Computed values

amorphous In-Ga-Zn-O (In:Ga:Zn = 3:1:1), In atom (bonded to 6 O at 2.06 to 2.37 Å), quenched structure 2, no defects by r2SCAN (remark: such values missed their lab check, which had only other elements; a learned potential made the glass) → C_Q(¹¹⁵In) -302 MHz, EFG tensor asymmetry 0.54
amorphous SiN:H containing 20 at.% hydrogen (modeled as Si44N62H26), one Xe atom, in one cell's bottleneck window, ringed by 8 silicon and 8 nitrogen atoms, centered 1.27 Å from the nearest atom of the unperturbed matrix, closest approach 2.46 Å between xenon and hydrogen by transition-state theory on r2SCAN+rVV10 (remark: not checked against measurements; the glass is a bond-switching model; uncertain by an order of magnitude or more; a real film may be far more permeable) → base-10 logarithm of the gas permeability of that cell in mol/(m·s·Pa) at 25 °C in the dilute limit -104.8, base-10 logarithm of the gas permeability of that cell in mol/(m·s·Pa) at 200 °C in the dilute limit -71.5, base-10 logarithm of the gas permeability of that cell in mol/(m·s·Pa) at 400 °C in the dilute limit -54.6
amorphous InGaZnO4 of low density (5.53 g/cm³), O atom (bonded to 2 Ga and 1 Zn; 3.03 Å from the defect) at an O vacancy holding one H (charge -1; as H on metal; the missing O was bonded to 1 In, 1 Ga and 2 Zn; nearest metals Zn at 1.9 Å, Ga at 1.9 Å, In at 2.3 Å, Zn at 2.4 Å and Ga at 3.5 Å) by r2SCAN (remark: such values missed their lab check; a learned potential made the glass; it may ionize in a larger cell; metals trap two of the electrons, and in HSE06 such forms are almost never as stable as charge +1) → ¹⁷O C_Q 4.51 MHz, EFG tensor asymmetry 0.74
β-Si3N4(0001) with 6.0 OH and 6.0 NH per nm², reaction O-H* + RuCp2 → O-Ru(C5H5)* + CpH (RuCp2 = bis(cyclopentadienyl)ruthenium), 1.50 nm² cell, gas at 10 Pa by transition-state theory on ωB97M-V//r2SCAN+rVV10 (remark: not checked against measurements; the slab has a lower form) → Arrhenius activation energy for product desorption into the gas phase at 250 °C 1.34 eV, log10 of the desorption rate constant of the gaseous product in s⁻¹ at 250 °C 6.1
2H-tungsten disulphide, Ge_W defect, Δμ_i = 0 for all elements, relative to the elemental phases by rev-vdW-DF2 with HSE06 band edges (remark: not checked against measurements) → defect formation energy with E_F halfway between the VBM and CBM 4.68 eV, defect charge state q (E_F at midgap) -1 e
breaking of the Si-O bond in a cluster model of SiO2, SiF3-OSi(OH)3, on reaction with HCl in the aqueous phase, associative reaction path, 1 M etchant as a preformed complex, 3 added explicit waters by PBE0-D3(BJ)/SMD//B3LYP-D4 (remark: this method missed its lab check; in ωB97M-V/SMD it lies below a neighboring minimum, so is no barrier from that side) → relative free energy of the second transition structure (H transfer) at 25 °C, with the sum of the isolated reactants set to zero 58.6 kJ mol⁻¹
gas-phase dissociation n-C3F7OCF=CF2 → n-C3F7 + CF2CFO, parent molecule: perfluoro(propyl vinyl ether) by PBE0-D3(BJ)//ωB97X-D3(BJ) (remark: not checked against measurements) → ΔE_diss(0 K) 1.90 eV
molybdenum disilicide (MoSi2) (I4/mmm), chemical (antisite) disorder, long-range order parameter S = 0.90, with 1 fully ordered and 0 fully disordered by PBEsol → ρ_calc 6.25 g cm⁻³, volume dilatation referred to a perfect lattice of as many sites (uncertain by no less than 0.5 percentage points) 1.5 %
CsCl-type RuAl(110)/3.2 O atoms per nm²/CsCl-type RuAl(110) junction, bottom layer named first, in-plane close-packed directions parallel by RPBE (remark: the same calculation in r2SCAN missed its lab check; an idealized interface) → smallest work of separation among the possible fracture planes 2.95 J/m2
C (Fd-3m), interstitial B, in its lowest form at each charge by HSE06 (remark: a doubtful state) → minimum principal component of the elastic dipole tensor for q = 0 (positive = expansive) 13.9 eV, intermediate eigenvalue of the elastic dipole tensor in charge state 0 (positive for lattice expansion) 21.7 eV, maximum eigenvalue of the elastic dipole tensor P_ij for q = 0 (positive = expansive) 63.6 eV
nitrided SiO2 on 4H-SiC(11-20), N atom (bonded to 3 Si at 1.76 to 1.79 Å; 1.8 Å from the defect's centre; 0.9 Å into the 4H-SiC from the interface) at a Si dangling bond (backed by two C and one N) (charge 0; spin moment 1 μB; 0.7 Å into the 4H-SiC from the interface) in a stack by PBEsol ΔSCF on HSE06 geometries (remark: atoms' shifts narrowly missed their lab check; one small model of the interface; the mean of any spin-split line) → E_B(N 1s) relative to E_VBM(4H-SiC), calibrated to one measured peak 396.76 eV
a-SiO2 with a surface fluorine concentration of 4.1 at./nm², etch step (*O)2SiF2 + CHF3(g) → (*O)SiF3 + *OCHF2 (CHF3 breaking the Si-O back bond), central Si with r(Si–F) = 1.56, 1.58 Å and r(Si–O) = 1.60, 1.61 Å before reaction, scissile bond 1.61 Å, A_cell = 1.45 nm² by r2SCAN+rVV10 (remark: one patch of a glass that a learned potential made; one site of one small amorphous model; the surface is metastable, as it has a lower form; charges from the smooth valence density) → net atomic charge of the reacting O in the TS from Bader analysis -1.59 e, net atomic charge of the reacting Si in the TS from Bader analysis 3.29 e, net atomic charge of the reacting C in the TS from Bader analysis 1.67 e, net atomic charge of the reacting F in the TS from Bader analysis -0.81 e
Al-Nb co-doped m-HfO2 (P21/c), 6.25 cat% Al and 6.25 cat% Nb, no applied stress, one SQS realization with cell contents Hf28Al2Nb2O64 by r2SCAN (remark: not checked against measurements) → energy relative to the polar orthorhombic Pca2_1 phase -61.0 meV per formula unit
transition state for gas-phase oxidative addition of NH3 to Ru(C6H6) to give RuH(C6H6)(NH2), S = 1 pathway by ωB97X-D3(BJ) → distance between the N and H atoms of the bond being broken 1.49 Å, N–H Mayer BO (bond being broken) 0.42, Ru-N distance (forming bond) 2.04 Å, Mayer bond order of the incipient Ru···N bond 0.59, Ru-H distance (forming bond) 1.67 Å, Mayer bond order of the incipient Ru···H bond 0.56
chlorinated α-Al2O3(0001), with 5.1 terminal Cl and 5.1 bridging OH per nm², etch step *AlCl + *OH + HCl(g) → *AlCl-Cl + H2O(g) (HCl turning OH into H2O), 1.37 nm² cell by r2SCAN+rVV10 (remark: not checked against measurements; includes a rearrangement after desorption; the product is barely a minimum) → desorption energy (E_des) of the gas-phase product -0.04 eV
single molybdenum adatom on Ru(0001) whose surface layer is a quarter Ag by r2SCAN+rVV10 (remark: this method missed its lab check on metal adatoms; the slab's magnetism may be an artefact; the added element's arrangement is assumed) → adatom binding energy relative to the free atom (negative = bound) -5.357 eV
gas-phase reaction SiBr3I → SiBr3 + I by ωB97M-V//PBE0-D3(BJ) → ΔH_rxn at 298 K 279.7 kJ mol⁻¹
otherwise H-terminated Si(001)-(2×1), reaction SiCl3* + H* → SiCl2* + HCl(g) (elimination from an adsorbed fragment; the group's Cl leaves with the other site's H, and its Si atom bonds to that site) at the two atoms of one dimer (Ge-SiCl3 and Ge-H), 2.36 nm² surface cell by r2SCAN+rVV10 (remark: not checked against measurements) → forward activation energy 2.89 eV, energy barrier of the reverse surface reaction, from adsorbed products 0.99 eV
isolated system of one neutral iridium atom and one neutral platinum atom, putative electronic ground state by scalar-relativistic r2SCAN → highest occupied molecular orbital energy at a separation of 1.6 Å -4.36 eV, highest occupied molecular orbital energy at a separation of 1.8 Å -4.81 eV, highest occupied molecular orbital energy at a separation of 2 Å -4.56 eV, highest occupied molecular orbital energy at a separation of 2.2 Å -4.94 eV
Ti(NMe2)4 adsorbed on bare C54-TiSi2(001), adsorbed without dissociation, 0.64/nm² by rev-vdW-DF2 (remark: partly dissociated, with a bond stretched by over 18%; the thin slab distorts; the surface is metastable, as it has a lower form) → shortest bond length between an N atom of the adsorbate and an Ti atom of the surface 2.08 Å
the gas-phase reaction ZrI(OMe)3 → ZrI(OMe)2 + OMe by a collision-limit estimate on r2SCAN-D4//PBE0-D3(BJ) (remark: not checked against measurements) → upper-limit estimate of log10(k_∞ / s⁻¹) at T = 200 °C -30.6, upper-limit estimate of log10(k_∞ / s⁻¹) at T = 300 °C -21.9, upper-limit estimate of log10(k_∞ / s⁻¹) at T = 400 °C -15.7
amorphous In-Ga-Zn-O (In:Ga:Zn = 4:2:3), Ga atom (neighbours O at 1.82, 1.89, 1.94 and 2.19 Å; H at 1.68 Å; nearest metal Zn at 3.03 Å; 1.68 Å from the defect) at an O vacancy holding one H (charge -1; as H on metal; the missing O was bonded to 2 In and 1 Ga; nearest metals Ga at 1.7 Å, In at 2.1 Å, Zn at 2.7 Å, In at 3.4 Å and Zn at 3.5 Å) by LAK on r2SCAN geometries (remark: such values missed their lab check; a learned potential made the glass; it may ionize in a larger cell; metals trap two of the electrons, and in HSE06 such forms are almost never as stable as charge +1; includes a lasting rearrangement of the glass) → NQCC C_Q for Ga-71 -16.0 MHz, EFG tensor asymmetry 0.57
gas-phase reaction AsMe2(nPr) → AsMe2 + nPr by a collision-limit estimate on ωB97M-V//PBE0-D3(BJ) (remark: not checked against measurements) → upper-limit estimate of log10(k_∞ / s⁻¹) at T = 200 °C -8.9, upper-limit estimate of log10(k_∞ / s⁻¹) at T = 300 °C -3.9, upper-limit estimate of log10(k_∞ / s⁻¹) at T = 400 °C -0.4
HfO2:Ce (Pca2₁, Ce on 6.25% of cation sites), (001) thin film, in-plane biaxial strain 0%, one Hf30Ce2O64 quasirandom supercell, homogeneous ferroelectric switching along the polar/spacer layer-exchange path by r2SCAN+rVV10 (remark: not checked against measurements) → polarization switching barrier 74.9 meV per formula unit, E_reversed − E_initial (dopants fixed in place) 0.0 meV per formula unit, spontaneous polarisation along c, taken as half the switched charge 51.6 μC cm⁻²